First-principles data

PBE0-D3(BJ) on r²SCAN+rVV10 geometries predicts that one HF molecule in fluorine-doped silicate glass (SiOF) with 7 at% F (Si$_{36}$F$_{8}$O$_{68}$ supercell) (at one cell's lowest site, centred 2.61 Å from the nearest atom of the undisturbed glass, closest contact H to O 1.71 Å) (remark: not checked against measurements; the glass is a bond-switching model) has an energy of solution from the gas phase (negative if energetically favourable) of -0.36 eV.